DFT results

Compound & Symmetry & Method & Result \\
\hline
orthorhombic IrMg$_2$BaH$_8$ & Pmmm & r2SCAN & mass per unit volume 4.60 g/cm^3; energy above the convex hull of competing phases 52 meV atom⁻¹; cohesion energy 3.05 eV per atom; N(E$_F$) 0.15 per eV per atom \\
tetragonal Cu$_2$BaSb$_2$ & I4/mmm & r2SCAN & mass per unit volume 6.96 g/cm^3; energy above the convex hull of competing phases 36 meV atom⁻¹; cohesion energy 3.50 eV per atom; N(E$_F$) 0.35 per eV per atom \\
YTh2Sb2Te & P3m1 & r2SCAN & mass per unit volume 8.14 g/cm^3; energy above the convex hull of competing phases 22 meV atom⁻¹; cohesion energy 5.13 eV per atom; N(E$_F$) 0.68 per eV per atom \\
MgGa2 & Imma & r2SCAN & mass per unit volume 4.91 g/cm^3; energy above the convex hull of competing phases 40 meV atom⁻¹; cohesion energy 2.57 eV per atom; N(E$_F$) 0.32 per eV per atom \\
trigonal Au$_2$ScLuGe$_2$ & P3m1 & r2SCAN & mass per unit volume 10.89 g/cm^3; energy above the convex hull of competing phases 2 meV atom⁻¹; cohesion energy 4.63 eV per atom; N(E$_F$) 0.12 per eV per atom \\
Pd3Cu2Ge4 & P63/mmc & r2SCAN & mass per unit volume 8.61 g/cm^3; energy above the convex hull of competing phases 142 meV atom⁻¹; cohesion energy 4.09 eV per atom; N(E$_F$) 0.40 per eV per atom \\
cubic sodium hexafluoroarsenate(V) & Fm-3m & r2SCAN & mass per unit volume 2.71 g/cm^3; energy above the convex hull of competing phases 9 meV atom⁻¹ \\
rhombohedral AuPt & R-3m & r2SCAN & mass per unit volume 19.94 g/cm^3; energy above the convex hull of competing phases 30 meV atom⁻¹; cohesion energy 4.52 eV per atom; N(E$_F$) 0.82 per eV per atom \\
monoclinic ZnCd$_2$TeO$_6$ & P2$_1$/c & r2SCAN & mass per unit volume 7.37 g/cm^3; energy above the convex hull of competing phases 26 meV atom⁻¹; cohesion energy 3.64 eV per atom \\
tetragonal Al$_5$Hf & P4/mmm & r2SCAN & mass per unit volume 5.22 g/cm^3; cohesion energy 4.31 eV per atom; N(E$_F$) 0.398 per eV per atom \\
MgOsH8 & I-42m & r2SCAN & mass per unit volume 4.34 g/cm^3; energy above the convex hull of competing phases 147 meV atom⁻¹; cohesion energy 2.89 eV per atom \\
orthorhombic lithium magnesium orthophosphate & Pnma & r2SCAN & mass per unit volume 3.01 g/cm^3; energy above the convex hull of competing phases -19 meV atom⁻¹; cohesion energy 5.35 eV per atom \\
hexagonal PbLu$_2$C & P6$_3$/mmc & r2SCAN & mass per unit volume 11.25 g/cm^3; energy above the convex hull of competing phases -70 meV atom⁻¹; cohesion energy 5.46 eV per atom; N(E$_F$) 0.39 per eV per atom \\
Rh2FeGe & I4/mmm & r2SCAN & mass per unit volume 10.30 g/cm^3; energy above the convex hull of competing phases 9 meV atom⁻¹; cohesion energy 5.26 eV per atom; N(E$_F$) 0.26 per eV per atom \\
orthorhombic AlYC & Cmcm & r2SCAN & mass per unit volume 4.32 g/cm^3; energy above the convex hull of competing phases 5 meV atom⁻¹; cohesion energy 5.62 eV per atom; N(E$_F$) 0.12 per eV per atom \\
SrHfS3 & Cmcm & r2SCAN+rVV10 & mass per unit volume 5.38 g/cm^3; cohesion energy 5.68 eV per atom \\